DFT results

Task: estimate the r2SCAN+rVV10 result for the reaction Mo(MeCp)(CO)2(NO) → Mo(MeCp)(CO)(NO)* + CO (Mo(MeCp)(CO)2(NO) = dicarbonyl(methylcyclopentadienyl)(nitrosyl)molybdenum) on amorphous TiO2 with 4.1 OH per nm² (1.46 nm² cell) (remark: this method missed its lab check on barriers; one patch of a glass that a learned potential made).
Answer: transition-state energy relative to the adsorbed state 1.35 eV and apparent activation energy relative to the separated reactants 0.34 eV